DFT results

According to HSE06 on r²SCAN geometries, a Ga atom (bonded to 5 O; 3.27 Å from the defect) at an O vacancy holding two H (charge +2; as one H on metal and a hydroxyl; the missing O was bonded to 2 In and 1 Zn; nearest metals In at 1.8 Å, Zn at 2.5 Å, Zn at 2.7 Å, In at 2.8 Å and Zn at 3.2 Å) in amorphous In-Ga-Zn oxide (In:Ga:Zn = 2:1:2) (remark: such values missed their lab check; a learned potential made the glass; the structure isn't a minimum in HSE06; includes a lasting rearrangement of the glass; the sign means little, as η is near 1) has a quadrupole coupling C_Q of ⁷¹Ga of 20.9 MHz.
According to HSE, vanadium (V, which isn't a vacancy) on La's site in hexagonal La2O3 (P-3m1) (net spin 3 μB at charge -1 and 4 μB at charge -2, in a metastable form at charge -2) has a mass-weighted displacement ΔQ between the charge states (-1/-2) of 3.13 amu^½ Å and a largest displacement of an atom between the charge states (-1/-2) of 0.12 Å.
At the HISS level, a vacant O site near the interface of SiO2 on both polar faces of Al0.25Ga0.75N (1.4 Å from the N-face Al0.25Ga0.75N (000-1) interface (interface 2) into the amorphous SiO2, bonded to 2 Si) (remark: one site in one model; a metastable level in HSE06; not converged with the cell's size; the same calculation in HSE06 missed its lab check) shows a transition level above valence band of Al0.25Ga0.75N (+2/+1) of 2.94 eV.
At the r²SCAN level, an O atom (bonded to 2 In and 2 Ga; to 2 In and 1 Ga without the defect; 3.30 Å from the defect) at an O vacancy (charge 0; the missing O was bonded to 1 In and 2 Ga; nearest metals Ga at 1.4 Å, In at 1.9 Å, Ga at 2.2 Å, In at 3.6 Å and Ga at 3.7 Å) in amorphous indium-gallium oxide (1:1 In:Ga) (remark: such values missed their lab check; a learned potential made the glass) shows a quadrupole coupling C_Q of ¹⁷O of 4.56 MHz and a field-gradient asymmetry η of 0.54.
According to r²SCAN, C interstitial near the amorphous HfO2/amorphous InGaZn4O7 interface (a-InGaZn4O7, 1.7 Å from interface 2, bonding 3 O (charge +4) / 2 O + 1 Zn (charge +2)) (remark: one site in one model; shallow levels aren't counted) has a stable charge across the gap of amorphous InGaZn4O7 of 4 e.
According to r²SCAN on HSE06 geometries, Mo on Sn's site in rutile SnO2 (P42/mnm) (charge +1, spin 1/2, about D2h symmetry, nucleus: O with 3 Sn at 2.06 to 2.07 Å, 4.97 Å from the atom with the most spin, mean of 4 alike) has a quadrupole coupling eQVzz/h of ¹⁷O of 6.40 MHz and a net spin on the atom (in its Voronoi cell) of 0.002 electrons.
According to PBEsol on r²SCAN geometries, dissolved Ir in NiSi2 (Fm-3m) (rich limits set by the pure elements or spontaneous vacancies, ignoring other compounds) (remark: the same calculation in r2SCAN missed its lab check; may not be converged with the cell's size; this route is in doubt) has an equilibrium activation energy of diffusion by Si vacancies, from its most stable site (Ni-rich) of 1.63 eV and an equilibrium activation energy of diffusion by Si vacancies, from its most stable site (Si-rich) of 3.69 eV.
At the rev-vdW-DF2 level, the reaction CH3CH(CH3)OH* → CH3CH(CH2)OH* + H* on Ru(0001) precovered with 11.8 F per nm² (1.02 nm² cell) (remark: this method missed its lab check on clean surfaces' barriers; the barrier may be too high, as the path starts above the reactants' lowest state; any barrier to entering the layer is left out) shows an energy of the transition state relative to the gas-phase reactant of -0.11 eV.
According to r²SCAN, MoP (P-6m2) (WC-type structure, in shear on (0001) along [1-100], other stresses relaxed) has a distance between the Mo-P neighbours that the load stretches most (at 17.5% shear strain) of 2.800 Å, a distance between the Mo-P neighbours that the load stretches most (at 19.2% shear strain) of 2.860 Å and a distance between the Mo-P neighbours that the load stretches most (at 21% shear strain) of 2.927 Å.
According to ωB97M-V/SMD//B3LYP-D4, the aqueous cleavage of the Sn-O bond of Sn(OH)3-OSi(OH)3 (a cluster model of a silicate of Sn) by H2O2 (keeping its O-O bond) (3 further explicit waters, etchant at 1 mol/L, a path on which the metal first binds the new group) (remark: this method missed its lab check; includes the metal's uptake of water; the metal may hold too few waters; forms with a further bridge, which can be much lower, were left out) has an electronic energy of the product complex relative to the separated reactants of -95.3 kJ/mol.
According to r²SCAN+rVV10, the band of the torsion of OH bonded to Si (one mode per cell) at the reacting site before the step Hf-O-H* + InMe3 → Hf-O-InMe2* + CH4 (earlier: HfCl4 binds at O-H and loses Cl as HCl, then H2O replaces the grafted group's Cl with OH, releasing HCl (three times)) on α-cristobalite SiO2(101) surface with 4.9 single silanol groups per nm² (cell area 1.6 nm²) (remark: such values missed their lab check in r2SCAN+rVV10) has a harmonic wavenumber of 813 cm-1.
According to rev-vdW-DF2, the reaction Pt(MeCp)(CH3)3* + O* → Pt(cyclo[C(CH2)CHCHCHCH])(CH3)3* + OH* on Pt(111) (remark: this method puts whole depositions too far uphill; an adsorbate's ring lies on the surface, and has nearly left its metal) has a reaction energy (each species adsorbed separately) of -1.33 eV.
At the transition-state theory on PBEsol level, a single adatom of Mn at a step of type A (square microfacet) on Rh(111) (remark: the same calculation in r2SCAN+rVV10 missed its lab check on barriers; the prefactor is assumed, and may be tenfold off) shows a rate per path of descending the step by exchange (25 °C) of 92 s⁻¹, a rate per path of descending the step by exchange (100 °C) of 11000 s⁻¹, a rate per path of descending the step by exchange (250 °C) of 2.7e+06 s⁻¹ and a rate per path of descending the step by exchange (400 °C) of 5.6e+07 s⁻¹.
At the PBEsol on HSE06 geometries level, a hydrogen interstitial next to a beryllium-on-boron substitution in zinc-blende BN (charge -1, spin 1/2, about C3v symmetry, nucleus: N with 3 B at 1.52 Å and 1 Be at 1.64 Å, 3.13 Å from the atom with the most spin) (remark: this charge is never the stable one) shows an isotropic ¹⁴N hyperfine coupling a of 10.5 MHz, an axial ¹⁴N hyperfine coupling b (A∥ = a + 2b) of 0.62 MHz, a quadrupole coupling eQVzz/h of ¹⁴N of -1.93 MHz and a net spin on the atom (in its Voronoi cell) of 0.012 electrons.
According to harmonic transition-state theory on optB88-vdW//rev-vdW-DF2, the reaction Ru(acac)2(CO)2* → Ru(acac)2(CO)* + CO* on Al-terminated RuAl(100) precovered with 11.2 H per nm² (1.61 nm² cell, acac: acetylacetonate) (remark: the same calculation in rev-vdW-DF2 missed its lab check on clean surfaces' barriers; may be too fast, as any rise to the separated fragments isn't counted) has a log10 of the forward rate constant in s⁻¹ (200 °C) of 2.9, a log10 of the forward rate constant in s⁻¹ (300 °C) of 4.8 and a log10 of the forward rate constant in s⁻¹ (400 °C) of 6.1.
According to PBEsol ΔSCF on r²SCAN+rVV10 geometries, a C atom (bonded to 3 C and As) of intact adsorbed AsH2(tBu) on bare Cu(111) surface (coverage = 1.14/nm2) (remark: not checked against measurements; the hole is probably overscreened in this small cell) has a core-level C 1s binding-energy shift (relative to C bonded to 3 C and As in gaseous AsH2(tBu), after adding the adsorbate-free surface's work function) of -0.66 eV.